DFT results

Within HISS + transition-state theory with r2SCAN prefactors, interstitial H in amorphous In-Ga-Zn oxide (In:Ga:Zn = 1:2:1) (mean over sites) (remark: a learned potential made the glass; not checked against measurements; in r2SCAN it would probably ionise first at some sites) is found to have a log10 of the jump rate in Hz at 100 °C, lowest-barrier H hop between metal neighbours, charge state -1 of 0.5, a log10 of the jump rate in Hz at 250 °C, lowest-barrier H hop between metal neighbours, charge state -1 of 4.1 and a log10 of the jump rate in Hz at 400 °C, lowest-barrier H hop between metal neighbours, charge state -1 of 6.1.

Within r2SCAN + transition-state theory, the V_O+H complex in a-InZnO with In:Zn = 2:1 (per-site values, averaged) (remark: a learned potential made the glass; not checked against measurements; in r2SCAN it would probably ionise first at some sites) is found to have a log10 of the jump rate in Hz at 100 °C, lowest-barrier H hop between metal neighbours, charge state +1 of -2.5, a log10 of the jump rate in Hz at 250 °C, lowest-barrier H hop between metal neighbours, charge state +1 of 2.1 and a log10 of the jump rate in Hz at 400 °C, lowest-barrier H hop between metal neighbours, charge state +1 of 4.6.

Within HISS + transition-state theory with r2SCAN prefactors, molecular H2 trapped interstitially in an amorphous In/Ga/Zn oxide, In:Ga:Zn = 5:1:3 (mean over sites beside voids) (remark: a learned potential made the glass; not checked against measurements) is found to have a decimal logarithm of the lowest-barrier H2 hopping rate per second at 100 °C, charge 0 of -4.5, a decimal logarithm of the lowest-barrier H2 hopping rate per second at 250 °C, charge 0 of 0.3 and a decimal logarithm of the lowest-barrier H2 hopping rate per second at 400 °C, charge 0 of 3.0.

Within HSE06 + transition-state theory with r2SCAN prefactors, a doubly H-occupied O vacancy in a-InGaZnO4 (quench rate 270×10¹² K/s) (per-site values, averaged) (remark: a learned potential made the glass; not checked against measurements; a larger cell would probably lower r2SCAN's barrier at some sites) is found to have a log10 hop frequency per second over the lowest barrier taking two H bonded to metals to H2, charge 0, 100 °C of -8.4, a log10 hop frequency per second over the lowest barrier taking two H bonded to metals to H2, charge 0, 250 °C of -2.1 and a log10 hop frequency per second over the lowest barrier taking two H bonded to metals to H2, charge 0, 400 °C of 1.4.

Within HSE06 (relaxed in HSE06) + transition-state theory with r2SCAN prefactors, H at an interstitial site in amorphous In-Ga oxide (In:Ga = 1:1 at. ratio) (per-site values, averaged) (remark: a learned potential made the glass; not checked against measurements) is found to have a log10 of the proton hop rate (s⁻¹) to another O, lowest-barrier hop, charge state +1, 100 °C of 4.4, a log10 of the proton hop rate (s⁻¹) to another O, lowest-barrier hop, charge state +1, 250 °C of 6.8 and a log10 of the proton hop rate (s⁻¹) to another O, lowest-barrier hop, charge state +1, 400 °C of 8.0.

Within HSE06 (relaxed in HSE06) + transition-state theory with r2SCAN prefactors, the V_O+H complex in a-InGaO with In:Ga = 1:5 (per-site values, averaged) (remark: a learned potential made the glass; not checked against measurements) is found to have a common logarithm of the jump frequency in s⁻¹, lowest-barrier step from H on a metal to a hydroxyl group, charge +1, 100 °C of -3.5, a common logarithm of the jump frequency in s⁻¹, lowest-barrier step from H on a metal to a hydroxyl group, charge +1, 250 °C of 1.3 and a common logarithm of the jump frequency in s⁻¹, lowest-barrier step from H on a metal to a hydroxyl group, charge +1, 400 °C of 4.0.

interstitial H in a non-crystalline In-Ga-Zn mixed oxide (In:Ga:Zn = 2:3:1 by moles of metal) (per-site values, averaged) was studied in HSE06 (relaxed in HSE06) + transition-state theory with r2SCAN prefactors (remark: a learned potential made the glass; not checked against measurements; only 13 of 32 sites gave a value; in r2SCAN it would probably ionise first at some sites; a larger cell would probably lower r2SCAN's barrier at some sites), where its common logarithm of the jump frequency in s⁻¹, lowest-barrier step from H on a metal to a hydroxyl group, charge -1, 100 °C equals -1.0, its common logarithm of the jump frequency in s⁻¹, lowest-barrier step from H on a metal to a hydroxyl group, charge -1, 250 °C equals 3.1 and its common logarithm of the jump frequency in s⁻¹, lowest-barrier step from H on a metal to a hydroxyl group, charge -1, 400 °C equals 5.4.

Within DD-PBE0 + transition-state theory with r2SCAN prefactors, an O vacancy filled by one H in amorphous In-Ga-Zn oxide, In:Ga:Zn atomic ratio 1:3:6 (per-site values, averaged) (remark: a learned potential made the glass; not checked against measurements) is found to have a log10 of the jump rate in Hz at 100 °C, lowest-barrier H hop between metal neighbours, charge state +1 of -7.1, a log10 of the jump rate in Hz at 250 °C, lowest-barrier H hop between metal neighbours, charge state +1 of -1.4 and a log10 of the jump rate in Hz at 400 °C, lowest-barrier H hop between metal neighbours, charge state +1 of 1.9.

oxygen vacancy in 1:1:2 amorphous In-Ga-Zn oxide (In:Ga:Zn cation ratio) (per-site values, averaged) was studied in HSE06 (relaxed in HSE06) + transition-state theory with r2SCAN prefactors (remark: a learned potential made the glass; not checked against measurements), where its log10 of the vacancy hop rate (s⁻¹), lowest-barrier hop, charge state +2, 100 °C equals 3.8, its log10 of the vacancy hop rate (s⁻¹), lowest-barrier hop, charge state +2, 250 °C equals 6.5 and its log10 of the vacancy hop rate (s⁻¹), lowest-barrier hop, charge state +2, 400 °C equals 8.0.

O vacancy in amorphous Ga–Zn–O with a cation ratio Ga:Zn of 2:1 (per-site values, averaged) was studied in HSE06 + transition-state theory with r2SCAN prefactors (remark: a learned potential made the glass; not checked against measurements), where its log10 of the vacancy hop rate (s⁻¹), lowest-barrier hop, charge state +2, 100 °C equals 2.4, its log10 of the vacancy hop rate (s⁻¹), lowest-barrier hop, charge state +2, 250 °C equals 5.5 and its log10 of the vacancy hop rate (s⁻¹), lowest-barrier hop, charge state +2, 400 °C equals 7.3.

Within HSE06 (relaxed in HSE06) + transition-state theory with r2SCAN prefactors, interstitial H in a non-crystalline In-Ga-Zn mixed oxide (In:Ga:Zn = 2:1:1 by moles of metal) (per-site values, averaged) (remark: a learned potential made the glass; not checked against measurements) is found to have a log10 of the proton hop rate (s⁻¹) to another O, lowest-barrier hop, charge state +1, 100 °C of 4.4, a log10 of the proton hop rate (s⁻¹) to another O, lowest-barrier hop, charge state +1, 250 °C of 6.8 and a log10 of the proton hop rate (s⁻¹) to another O, lowest-barrier hop, charge state +1, 400 °C of 8.2.

Within HISS + transition-state theory with r2SCAN prefactors, two H sitting in one O vacancy of amorphous In-Ga-Zn oxide having In:Ga:Zn = 4:1:1 (per-site values, averaged) (remark: a learned potential made the glass; not checked against measurements; in r2SCAN it would probably ionise first at some sites; a larger cell would probably lower r2SCAN's barrier at most sites) is found to have a log10 hop frequency per second over the lowest barrier taking two H bonded to metals to H2, charge 0, 100 °C of -7.5, a log10 hop frequency per second over the lowest barrier taking two H bonded to metals to H2, charge 0, 250 °C of -1.4 and a log10 hop frequency per second over the lowest barrier taking two H bonded to metals to H2, charge 0, 400 °C of 2.0.

Within DD-PBE0 + transition-state theory with r2SCAN prefactors, molecular H2 trapped interstitially in an amorphous In/Ga/Zn oxide, In:Ga:Zn = 2:2:1 (mean over sites beside voids) (remark: a learned potential made the glass; not checked against measurements) is found to have a log10 hop frequency per second over the lowest barrier taking H2 to one H bonded to a metal plus a hydroxyl, charge 0, 100 °C of 3.4, a log10 hop frequency per second over the lowest barrier taking H2 to one H bonded to a metal plus a hydroxyl, charge 0, 250 °C of 5.9 and a log10 hop frequency per second over the lowest barrier taking H2 to one H bonded to a metal plus a hydroxyl, charge 0, 400 °C of 7.2.

Within HSE06 (relaxed in HSE06) + transition-state theory with r2SCAN prefactors, interstitial H2 in amorphous Ga-Zn-O (Ga:Zn = 1:2) (mean over sites beside voids) (remark: a learned potential made the glass; not checked against measurements) is found to have a log10 hop frequency per second over the lowest barrier taking H2 to one H bonded to a metal plus a hydroxyl, charge 0, 100 °C of 5.9, a log10 hop frequency per second over the lowest barrier taking H2 to one H bonded to a metal plus a hydroxyl, charge 0, 250 °C of 7.5 and a log10 hop frequency per second over the lowest barrier taking H2 to one H bonded to a metal plus a hydroxyl, charge 0, 400 °C of 8.3.

interstitial H in a non-crystalline In-Ga-Zn mixed oxide (In:Ga:Zn = 3:1:2 by moles of metal) (per-site values, averaged) was studied in HSE06 (relaxed in HSE06) + transition-state theory with r2SCAN prefactors (remark: a learned potential made the glass; not checked against measurements; only 8 of 28 sites gave a value; in r2SCAN it would probably ionise first at some sites; a larger cell would probably lower r2SCAN's barrier at most sites), where its common logarithm of the jump frequency in s⁻¹, lowest-barrier step from H on a metal to a hydroxyl group, charge -1, 100 °C equals -2.6, its common logarithm of the jump frequency in s⁻¹, lowest-barrier step from H on a metal to a hydroxyl group, charge -1, 250 °C equals 1.9 and its common logarithm of the jump frequency in s⁻¹, lowest-barrier step from H on a metal to a hydroxyl group, charge -1, 400 °C equals 4.5.

interstitial H2 in amorphous Ga-Zn-O (Ga:Zn = 1:1) (mean over sites beside voids) was studied in DD-PBE0 + transition-state theory with r2SCAN prefactors (remark: a learned potential made the glass; not checked against measurements), where its decimal logarithm of the lowest-barrier H2 hopping rate per second at 100 °C, charge 0 equals 1.6, its decimal logarithm of the lowest-barrier H2 hopping rate per second at 250 °C, charge 0 equals 4.6 and its decimal logarithm of the lowest-barrier H2 hopping rate per second at 400 °C, charge 0 equals 6.3.

H at an interstitial site in amorphous In-Ga oxide (In:Ga = 2:1 at. ratio) (per-site values, averaged) was studied in HSE06 (relaxed in HSE06) + transition-state theory with r2SCAN prefactors (remark: a learned potential made the glass; not checked against measurements; only 10 of 32 sites gave a value; in r2SCAN it would probably ionise first at some sites; a larger cell would probably lower r2SCAN's barrier at most sites), where its common logarithm of the jump frequency in s⁻¹, lowest-barrier step from H on a metal to a hydroxyl group, charge -1, 100 °C equals -2.4, its common logarithm of the jump frequency in s⁻¹, lowest-barrier step from H on a metal to a hydroxyl group, charge -1, 250 °C equals 2.1 and its common logarithm of the jump frequency in s⁻¹, lowest-barrier step from H on a metal to a hydroxyl group, charge -1, 400 °C equals 4.7.

two H sitting in one O vacancy of amorphous In-Ga-Zn oxide having In:Ga:Zn = 1:1:4 (per-site values, averaged) was studied in HSE06 (relaxed in HSE06) + transition-state theory with r2SCAN prefactors (remark: a learned potential made the glass; not checked against measurements), where its log10 of the rate per second for two H on metal sites converting to one H on metal and a hydroxyl, lowest-barrier path, charge 0, at 100 °C equals -7.3, its log10 of the rate per second for two H on metal sites converting to one H on metal and a hydroxyl, lowest-barrier path, charge 0, at 250 °C equals -1.6 and its log10 of the rate per second for two H on metal sites converting to one H on metal and a hydroxyl, lowest-barrier path, charge 0, at 400 °C equals 1.7.

interstitial H2 in a-In2O3 (mean over sites beside voids) was studied in DD-PBE0 + transition-state theory with r2SCAN prefactors (remark: a learned potential made the glass; not checked against measurements), where its log10 hop frequency per second over the lowest barrier taking H2 to one H bonded to a metal plus a hydroxyl, charge 0, 100 °C equals 7.9, its log10 hop frequency per second over the lowest barrier taking H2 to one H bonded to a metal plus a hydroxyl, charge 0, 250 °C equals 9.1 and its log10 hop frequency per second over the lowest barrier taking H2 to one H bonded to a metal plus a hydroxyl, charge 0, 400 °C equals 9.7.

H at an interstitial site in amorphous In-Zn oxide (In:Zn = 1:2 at. ratio) (per-site values, averaged) was studied in HISS + transition-state theory with r2SCAN prefactors (remark: a learned potential made the glass; not checked against measurements; only 5 of 28 sites gave a value; in r2SCAN it would probably ionise first at some sites; a larger cell would probably lower r2SCAN's barrier at most sites), where its common logarithm of the jump frequency in s⁻¹, lowest-barrier step from H on a metal to a hydroxyl group, charge -1, 100 °C equals -1.9, its common logarithm of the jump frequency in s⁻¹, lowest-barrier step from H on a metal to a hydroxyl group, charge -1, 250 °C equals 2.4 and its common logarithm of the jump frequency in s⁻¹, lowest-barrier step from H on a metal to a hydroxyl group, charge -1, 400 °C equals 4.8.

Within DD-PBE0 + transition-state theory with r2SCAN prefactors, O vacancy in amorphous Ga–Zn–O with a cation ratio Ga:Zn of 5:1 (per-site values, averaged) (remark: a learned potential made the glass; not checked against measurements) is found to have a log10 of the vacancy hop rate (s⁻¹), lowest-barrier hop, charge state +2, 100 °C of 2.6, a log10 of the vacancy hop rate (s⁻¹), lowest-barrier hop, charge state +2, 250 °C of 5.7 and a log10 of the vacancy hop rate (s⁻¹), lowest-barrier hop, charge state +2, 400 °C of 7.3.

Within HISS + transition-state theory with r2SCAN prefactors, interstitial H2 in amorphous Ga-Zn-O (Ga:Zn = 1:5) (mean over sites beside voids) (remark: a learned potential made the glass; not checked against measurements) is found to have a decimal logarithm of the lowest-barrier H2 hopping rate per second at 100 °C, charge 0 of 0.8, a decimal logarithm of the lowest-barrier H2 hopping rate per second at 250 °C, charge 0 of 4.1 and a decimal logarithm of the lowest-barrier H2 hopping rate per second at 400 °C, charge 0 of 5.9.

Within HISS + transition-state theory with r2SCAN prefactors, an interstitial H2 molecule in amorphous In-Ga oxide (In:Ga = 3:1) (mean over sites beside voids) (remark: a learned potential made the glass; not checked against measurements) is found to have a decimal logarithm of the lowest-barrier H2 hopping rate per second at 100 °C, charge 0 of 2.2, a decimal logarithm of the lowest-barrier H2 hopping rate per second at 250 °C, charge 0 of 5.2 and a decimal logarithm of the lowest-barrier H2 hopping rate per second at 400 °C, charge 0 of 6.8.

interstitial H in a non-crystalline In-Ga-Zn mixed oxide (In:Ga:Zn = 3:1:1 by moles of metal) (per-site values, averaged) was studied in HISS + transition-state theory with r2SCAN prefactors (remark: a learned potential made the glass; not checked against measurements; only 6 of 32 sites gave a value; a larger cell would probably lower r2SCAN's barrier at most sites), where its common logarithm of the jump frequency in s⁻¹, lowest-barrier step from H on a metal to a hydroxyl group, charge -1, 100 °C equals 1.9, its common logarithm of the jump frequency in s⁻¹, lowest-barrier step from H on a metal to a hydroxyl group, charge -1, 250 °C equals 5.1 and its common logarithm of the jump frequency in s⁻¹, lowest-barrier step from H on a metal to a hydroxyl group, charge -1, 400 °C equals 7.0.